Calculated properties

[MACE-MPA-0 (machine-learned potential)] rhombohedral NiHf (R-3m): total energy with respect to the P31m structure = 284.6 meV per atom